Calculated properties

One CO2 molecule in amorphous SiO2 was studied in PBE0-D3(BJ) on r2SCAN+rVV10 geometries (remark: not checked against measurements; a learned potential made the glass), where its median activation energy of permeability for 5 model cells (peak of the lowest-barrier path across the glass, gas-phase reference) equals 0.74 eV and its migration barrier from the lowest-energy site to the highest saddle point on the most favorable path through the glass, median across 5 simulation cells equals 1.13 eV.